First-principles data

| compound | symmetry | theory | result |
|---|---|---|---|
| Y8Zn2Ga | C2/m | r2SCAN | elastic constant (C44) 42.5 GPa; elastic constant (C55) 7.6 GPa; elastic constant (C66) 34.5 GPa; elastic constant (C15) 0.9 GPa; elastic constant (C25) -1.1 GPa; elastic constant (C35) -7.3 GPa |
| LaPtO3 | Pbcm | r2SCAN | elastic constant (C44) 47.3 GPa; elastic constant (C55) 44.0 GPa; elastic constant (C66) 36.5 GPa |
| CaNi4Si2 | P4_2/mnm | r2SCAN | elastic constant (C11) 205 GPa; elastic constant (C12) 111 GPa; elastic constant (C13) 127 GPa; elastic constant (C33) 241 GPa; elastic constant (C44) 95.8 GPa; elastic constant (C66) 111 GPa |
| HfZrMnCu | F-43m | r2SCAN | elastic constant (C11) 217 GPa; elastic constant (C12) 119 GPa; elastic constant (C44) 58.8 GPa |
| Mg2CuAu9 | P4/mmm | r2SCAN | elastic constant (C11) 157 GPa; elastic constant (C12) 126 GPa; elastic constant (C13) 123 GPa; elastic constant (C33) 159 GPa; elastic constant (C44) 31.6 GPa; elastic constant (C66) 33.3 GPa |
| Ba2FePdO6 | Fm-3m | r²SCAN+U | elastic constant (C11) 233 GPa; elastic constant (C12) 114 GPa; elastic constant (C44) 92.7 GPa |
| C8H14O8 | P-1 | r²SCAN+rVV10 | elastic constant (C44) 8.6 GPa; elastic constant (C55) 7.7 GPa; elastic constant (C66) 12.0 GPa; elastic constant (C14) 0.8 GPa; elastic constant (C15) 0.3 GPa; elastic constant (C16) 3.2 GPa |
| TiPt2Zn | Pmmn | r2SCAN | elastic constant (C11) 340 GPa; elastic constant (C12) 98.9 GPa; elastic constant (C13) 169 GPa; elastic constant (C22) 412 GPa; elastic constant (C23) 131 GPa; elastic constant (C33) 333 GPa |
| MgZr2Se4 | P2/m | r2SCAN | elastic constant (C11) 122 GPa; elastic constant (C12) 35.7 GPa; elastic constant (C13) 34.4 GPa; elastic constant (C22) 122 GPa; elastic constant (C23) 37.8 GPa; elastic constant (C33) 102 GPa |
| CaCoGe2 | Cmcm | r2SCAN | elastic constant (C11) 134 GPa; elastic constant (C12) 57.6 GPa; elastic constant (C13) 50.2 GPa; elastic constant (C22) 161 GPa; elastic constant (C23) 85.2 GPa; elastic constant (C33) 136 GPa |
| C14H4S12 | P-1 | r²SCAN+rVV10 | elastic constant (C45) 0.0 GPa; elastic constant (C46) -5.1 GPa; elastic constant (C56) 0.3 GPa |
| TbMgNi | Cmcm | r2SCAN | elastic constant (C44) 44.8 GPa; elastic constant (C55) 46.3 GPa; elastic constant (C66) 30.2 GPa |
| Ti6Pd5Pt | Immm | r2SCAN | elastic constant (C11) 217 GPa; elastic constant (C12) 135 GPa; elastic constant (C13) 151 GPa; elastic constant (C22) 269 GPa; elastic constant (C23) 139 GPa; elastic constant (C33) 213 GPa |
| LaNi2RuGa4 | R-3m | r2SCAN | elastic constant (C11) 219 GPa; elastic constant (C12) 77.9 GPa; elastic constant (C13) 68.7 GPa; elastic constant (C33) 159 GPa; elastic constant (C44) 64.4 GPa; elastic constant (C14) -30.6 GPa |
| Pr2Ni3Ge5 | Ibam | r2SCAN | elastic constant (C44) 66.4 GPa; elastic constant (C55) 56.4 GPa; elastic constant (C66) 81.6 GPa |
| Cu2As4S3Cl2 | P21/m | r²SCAN+rVV10 | elastic constant (C11) 52.2 GPa; elastic constant (C12) 17.2 GPa; elastic constant (C13) 11.5 GPa; elastic constant (C22) 48.8 GPa; elastic constant (C23) 14.2 GPa; elastic constant (C33) 40.1 GPa |
| C34H26Co2N8O10 | P-1 | r²SCAN+rVV10 | elastic constant (C24) 5.3 GPa; elastic constant (C25) -8.2 GPa; elastic constant (C26) -15.7 GPa; elastic constant (C34) -6.5 GPa; elastic constant (C35) -16.6 GPa; elastic constant (C36) -3.7 GPa |
| Ca2ZnFeSi4O12 | C2 | r²SCAN+U | elastic constant (C11) 210 GPa; elastic constant (C12) 84.2 GPa; elastic constant (C13) 68.7 GPa; elastic constant (C22) 173 GPa; elastic constant (C23) 73.5 GPa; elastic constant (C33) 267 GPa |
| NASICON-type Li3Fe2(PO4)3 | - | r²SCAN+U | elastic constant (C11) 182 GPa; elastic constant (C12) 69.5 GPa; elastic constant (C13) 69.2 GPa; elastic constant (C33) 133 GPa; elastic constant (C44) 57.6 GPa; elastic constant (C14) -5.7 GPa |
| Ba3Fe2O5Te | P4/mmm | r2SCAN | elastic constant (C11) 144 GPa; elastic constant (C12) 88.5 GPa; elastic constant (C13) 51.6 GPa; elastic constant (C33) 119 GPa; elastic constant (C44) 50.6 GPa; elastic constant (C66) 80.9 GPa |
| Na2Be2Si3O9 | Pnma | r2SCAN | elastic constant (C44) 49.1 GPa; elastic constant (C55) 66.1 GPa; elastic constant (C66) 28.4 GPa |
| Ca5MgZn2 | I4/mcm | r2SCAN | elastic constant (C11) 36.2 GPa; elastic constant (C12) 22.8 GPa; elastic constant (C13) 21.6 GPa; elastic constant (C33) 30.4 GPa; elastic constant (C44) 14.7 GPa; elastic constant (C66) 14.1 GPa |
| TiRhGa | P6_3/mmc | r2SCAN | elastic constant (C11) 314 GPa; elastic constant (C12) 168 GPa; elastic constant (C13) 87.8 GPa; elastic constant (C33) 292 GPa; elastic constant (C44) 32.8 GPa |
| Re6P13 | R-3 | r2SCAN | elastic constant (C15) -5.6 GPa |